First-principles data

| crystal | case | functional | remark | result |
|---|---|---|---|---|
| pair of neutral Ga and Br atoms in vacuum | lowest electronic state found, relative to the separate atoms | scalar-relativistic MP2 | not checked against measurements | interaction energy (1.4 Å apart) 17.94 eV; interaction energy (1.5 Å apart) 10.11 eV; interaction energy (1.6 Å apart) 4.851 eV; interaction energy (1.8 Å apart) -0.959 eV; interaction energy (2 Å apart) -3.387 eV |
| pair of neutral Se and Tl atoms in vacuum | lowest electronic state found, relative to the separate atoms | scalar-relativistic Hartree-Fock | not checked against measurements; lacks spin-orbit coupling, which matters here | interaction energy (1.1 Å apart) 149.5 eV; interaction energy (1.2 Å apart) 95.96 eV; interaction energy (1.3 Å apart) 62.35 eV; interaction energy (1.4 Å apart) 40.69 eV; interaction energy (1.5 Å apart) 26.43 eV; interaction energy (1.6 Å apart) 16.90 eV |
| pair of neutral Li and Co atoms in vacuum | lowest electronic state found, relative to the separate atoms | scalar-relativistic r²SCAN | not checked against measurements; r2SCAN's free Co atom has a configuration that isn't the lowest in CCSD(T) | interaction energy (1.1 Å apart) 7.488 eV; interaction energy (1.2 Å apart) 4.670 eV; interaction energy (1.3 Å apart) 2.918 eV; interaction energy (1.4 Å apart) 1.710 eV; interaction energy (1.5 Å apart) 0.787 eV; interaction energy (1.6 Å apart) 0.065 eV |
| pair of neutral S and Y atoms in vacuum | lowest electronic state found, relative to the separate atoms | scalar-relativistic PBE0 | not checked against measurements | interaction energy (0.5 Å apart) 1201.9 eV; interaction energy (0.6 Å apart) 683.1 eV; interaction energy (0.7 Å apart) 424.8 eV; interaction energy (0.8 Å apart) 277.7 eV; interaction energy (0.9 Å apart) 183.3 eV; interaction energy (1 Å apart) 119.6 eV |
| an isolated pair of neutral Ir and Tl atoms | lowest electronic state found, relative to the separate atoms | scalar-relativistic PBE0 | not checked against measurements; lacks spin-orbit coupling, which matters here | interaction energy (1.2 Å apart) 149.0 eV; interaction energy (1.3 Å apart) 96.53 eV; interaction energy (1.4 Å apart) 62.34 eV; interaction energy (1.5 Å apart) 39.97 eV; interaction energy (1.6 Å apart) 25.32 eV; interaction energy (1.8 Å apart) 9.367 eV |
| an isolated pair of neutral Be and Hf atoms | lowest electronic state found, relative to the separate atoms | scalar-relativistic PBE0 | not checked against measurements | interaction energy (0.45 Å apart) 633.5 eV; interaction energy (0.5 Å apart) 461.8 eV; interaction energy (0.6 Å apart) 260.7 eV |
| pair of neutral Co and Kr atoms in vacuum | lowest electronic state found, relative to the separate atoms | scalar-relativistic MP2 | not checked against measurements | interaction energy (0.35 Å apart) 4383.4 eV; interaction energy (0.4 Å apart) 3001.9 eV; interaction energy (0.45 Å apart) 2140.9 eV; interaction energy (0.5 Å apart) 1570.6 eV; interaction energy (0.6 Å apart) 878.3 eV; interaction energy (0.7 Å apart) 514.7 eV |
| pair of neutral Mg and Ge atoms in vacuum | lowest electronic state found, relative to the separate atoms | scalar-relativistic CCSD(T) | not checked against measurements | interaction energy (1.1 Å apart) 42.22 eV; interaction energy (1.2 Å apart) 29.26 eV; interaction energy (1.3 Å apart) 20.78 eV; interaction energy (1.4 Å apart) 14.95 eV; interaction energy (1.5 Å apart) 10.54 eV; interaction energy (1.6 Å apart) 7.259 eV |
| pair of neutral Mn and Cd atoms in vacuum | lowest electronic state found, relative to the separate atoms | scalar-relativistic Hartree-Fock | not checked against measurements | interaction energy (2.2 Å apart) 2.580 eV; interaction energy (2.4 Å apart) 1.567 eV; interaction energy (2.6 Å apart) 0.909 eV; interaction energy (2.8 Å apart) 0.554 eV; interaction energy (3 Å apart) 0.361 eV |
| pair of neutral K and W atoms in vacuum | lowest electronic state found, relative to the separate atoms | scalar-relativistic r²SCAN | not checked against measurements | interaction energy (0.3 Å apart) 8082.8 eV; interaction energy (0.35 Å apart) 5399.0 eV; interaction energy (0.4 Å apart) 3717.3 eV; interaction energy (0.45 Å apart) 2605.9 eV; interaction energy (0.5 Å apart) 1868.4 eV; interaction energy (0.6 Å apart) 1031.4 eV |
| pair of neutral Br and W atoms in vacuum | lowest electronic state found, relative to the separate atoms | scalar-relativistic r²SCAN | not checked against measurements; lacks spin-orbit coupling, which matters here | interaction energy (1.1 Å apart) 132.7 eV; interaction energy (1.2 Å apart) 86.17 eV; interaction energy (1.3 Å apart) 55.08 eV; interaction energy (1.4 Å apart) 34.98 eV; interaction energy (1.5 Å apart) 21.82 eV; interaction energy (1.6 Å apart) 12.85 eV |
| pair of neutral Ar and Rb atoms in vacuum | lowest electronic state found, relative to the separate atoms | scalar-relativistic MP2 | not checked against measurements | interaction energy (0.9 Å apart) 207.4 eV; interaction energy (1 Å apart) 141.0 eV; interaction energy (1.1 Å apart) 97.55 eV; interaction energy (1.2 Å apart) 69.55 eV; interaction energy (1.3 Å apart) 50.72 eV; interaction energy (1.4 Å apart) 37.56 eV |
| pair of neutral N and Rb atoms in vacuum | lowest electronic state found, relative to the separate atoms | scalar-relativistic LDA | not checked against measurements | interaction energy (0.45 Å apart) 759.0 eV; interaction energy (0.5 Å apart) 563.0 eV; interaction energy (0.6 Å apart) 328.9 eV; interaction energy (0.7 Å apart) 198.8 eV; interaction energy (0.8 Å apart) 119.0 eV; interaction energy (0.9 Å apart) 70.07 eV |
| pair of neutral Kr and Pd atoms in vacuum | lowest electronic state found, relative to the separate atoms | scalar-relativistic r²SCAN | not checked against measurements | interaction energy (1.3 Å apart) 47.27 eV; interaction energy (1.4 Å apart) 30.26 eV; interaction energy (1.5 Å apart) 19.23 eV; interaction energy (1.6 Å apart) 12.01 eV; interaction energy (1.8 Å apart) 4.285 eV; interaction energy (2 Å apart) 1.178 eV |
| an isolated pair of neutral Kr and Ba atoms | lowest electronic state found, relative to the separate atoms | scalar-relativistic ωB97M-V | not checked against measurements | interaction energy (0.35 Å apart) 7876.7 eV; interaction energy (0.4 Å apart) 5398.7 eV; interaction energy (0.45 Å apart) 3837.8 eV; interaction energy (0.5 Å apart) 2834.2 eV; interaction energy (0.6 Å apart) 1652.0 eV; interaction energy (0.7 Å apart) 987.0 eV |
| pair of neutral Ne and Y atoms in vacuum | lowest electronic state found, relative to the separate atoms | scalar-relativistic MP2 | not checked against measurements; less sure, as one determinant describes the pair poorly | interaction energy (0.9 Å apart) 103.8 eV; interaction energy (1 Å apart) 68.40 eV |
| pair of neutral B and Ag atoms in vacuum | lowest electronic state found, relative to the separate atoms | scalar-relativistic PBE0 | not checked against measurements | interaction energy (0.125 Å apart) 10713.6 eV; interaction energy (0.15 Å apart) 7779.6 eV; interaction energy (0.2 Å apart) 4605.1 eV; interaction energy (0.25 Å apart) 2923.9 eV; interaction energy (0.3 Å apart) 1921.7 eV; interaction energy (0.35 Å apart) 1307.9 eV |
| pair of neutral H and Se atoms in vacuum | lowest electronic state found, relative to the separate atoms | scalar-relativistic LDA | not checked against measurements | interaction energy (0.25 Å apart) 439.1 eV; interaction energy (0.3 Å apart) 287.9 eV; interaction energy (0.35 Å apart) 199.0 eV; interaction energy (0.4 Å apart) 143.4 eV; interaction energy (0.45 Å apart) 106.4 eV; interaction energy (0.5 Å apart) 80.36 eV |
| pair of neutral Si and Ar atoms in vacuum | lowest electronic state found, relative to the separate atoms | scalar-relativistic Hartree-Fock | not checked against measurements | interaction energy (0.45 Å apart) 870.4 eV; interaction energy (0.5 Å apart) 646.3 eV; interaction energy (0.6 Å apart) 383.2 eV; interaction energy (0.7 Å apart) 247.0 eV; interaction energy (0.8 Å apart) 169.5 eV; interaction energy (0.9 Å apart) 119.4 eV |
| pair of neutral Sc and Sn atoms in vacuum | lowest electronic state found, relative to the separate atoms | scalar-relativistic Hartree-Fock | not checked against measurements | interaction energy (0.25 Å apart) 10785.7 eV; interaction energy (0.3 Å apart) 7044.5 eV; interaction energy (0.35 Å apart) 4748.5 eV; interaction energy (0.4 Å apart) 3333.7 eV; interaction energy (0.45 Å apart) 2419.4 eV; interaction energy (0.5 Å apart) 1808.8 eV |
| pair of neutral F and Pt atoms in vacuum | lowest electronic state found, relative to the separate atoms | scalar-relativistic PBE0 | not checked against measurements; lacks spin-orbit coupling, which matters here | interaction energy (1.4 Å apart) 3.527 eV; interaction energy (1.5 Å apart) -0.064 eV; interaction energy (1.6 Å apart) -1.999 eV |
| pair of neutral Li and Ir atoms in vacuum | lowest electronic state found, relative to the separate atoms | scalar-relativistic CCSD(T) | not checked against measurements | interaction energy (0.125 Å apart) 9561.4 eV; interaction energy (0.15 Å apart) 6793.3 eV; interaction energy (0.2 Å apart) 3745.0 eV; interaction energy (0.25 Å apart) 2279.6 eV; interaction energy (0.3 Å apart) 1492.7 eV; interaction energy (0.35 Å apart) 1020.6 eV |
| pair of neutral He and Nb atoms in vacuum | lowest electronic state found, relative to the separate atoms | scalar-relativistic Hartree-Fock | not checked against measurements | interaction energy (2.2 Å apart) 0.218 eV |
| an isolated pair of neutral Sc atoms | lowest electronic state found, relative to the separate atoms | scalar-relativistic MP2 | not checked against measurements; far from CCSD(T), as second order isn't enough | interaction energy (1.4 Å apart) 14.01 eV |
| pair of neutral P and In atoms in vacuum | lowest electronic state found, relative to the separate atoms | scalar-relativistic ωB97M-V | not checked against measurements | interaction energy (2 Å apart) -0.230 eV; interaction energy (2.2 Å apart) -1.402 eV |
| pair of neutral Zr and I atoms in vacuum | lowest electronic state found, relative to the separate atoms | scalar-relativistic Hartree-Fock | not checked against measurements | interaction energy (0.35 Å apart) 8323.5 eV; interaction energy (0.4 Å apart) 5712.0 eV; interaction energy (0.45 Å apart) 4096.8 eV; interaction energy (0.5 Å apart) 3048.3 eV; interaction energy (0.6 Å apart) 1772.1 eV; interaction energy (0.7 Å apart) 1042.8 eV |
| pair of neutral Tc and Os atoms in vacuum | lowest electronic state found, relative to the separate atoms | scalar-relativistic ωB97M-V | not checked against measurements | interaction energy (0.8 Å apart) 656.8 eV; interaction energy (0.9 Å apart) 386.0 eV; interaction energy (1 Å apart) 229.2 eV |
| pair of neutral Li and Hg atoms in vacuum | lowest electronic state found, relative to the separate atoms | scalar-relativistic r²SCAN | not checked against measurements | interaction energy (0.4 Å apart) 765.3 eV; interaction energy (0.45 Å apart) 551.6 eV; interaction energy (0.5 Å apart) 406.6 eV; interaction energy (0.6 Å apart) 234.7 eV; interaction energy (0.7 Å apart) 143.8 eV; interaction energy (0.8 Å apart) 91.33 eV |
| an isolated pair of neutral W and Pb atoms | lowest electronic state found, relative to the separate atoms | scalar-relativistic ωB97M-V | not checked against measurements; lacks spin-orbit coupling, which matters here | interaction energy (2 Å apart) 3.733 eV; interaction energy (2.2 Å apart) 0.274 eV; interaction energy (2.4 Å apart) -1.310 eV; interaction energy (2.6 Å apart) -1.827 eV |
| pair of neutral S and Ru atoms in vacuum | lowest electronic state found, relative to the separate atoms | scalar-relativistic MP2 | not checked against measurements; less sure, as one determinant describes the pair poorly | interaction energy (0.8 Å apart) 279.0 eV |
| pair of neutral As and Hf atoms in vacuum | lowest electronic state found, relative to the separate atoms | scalar-relativistic CCSD(T) | not checked against measurements | interaction energy (0.6 Å apart) 1492.2 eV; interaction energy (0.7 Å apart) 817.8 eV; interaction energy (0.8 Å apart) 476.7 eV; interaction energy (0.9 Å apart) 292.0 eV |
| pair of neutral Si and Ag atoms in vacuum | lowest electronic state found, relative to the separate atoms | scalar-relativistic CCSD(T) | not checked against measurements; less sure, as one determinant describes the pair poorly | interaction energy (0.8 Å apart) 272.6 eV |